DFT results

Calculations on an interstitial hydrogen atom in c-boron nitride (charge 0, spin 1/2, about C3v symmetry, nucleus: B with 4 N at 1.54 to 1.57 Å, 2.23 Å from the atom with the most spin, mean of 3 alike) with HSE06 yield a quadrupole coupling eQVzz/h of ¹¹B of -0.20 MHz, a field-gradient asymmetry η of 0.03, a net spin on the atom (in its Voronoi cell) of 0.022 electrons, a net s spin on the atom (in its PAW sphere) of 0.003 electrons and a net p spin on the atom (in its PAW sphere) of 0.003 electrons.